DFT results

We ran LDA on r²SCAN+rVV10 geometries on an unsupported 6-cation-layer ZrO₂ (1̄11) slab cleaved from the monoclinic P21/c phase (bare, doped with 2 Nd for Zr and 1 O vacancy per 44 Å² cell, dopants in the second cation layer) (remark: not checked against measurements; includes a move of the O vacancy to the surface) and found that its Nd dopant solution energy vs. hexagonal Nd₂O₃ taken in and monoclinic ZrO₂ expelled is 0.118 eV per Nd and its doping-induced change in the vacuum level difference (dopant-side surface minus opposite surface) is -0.17 eV.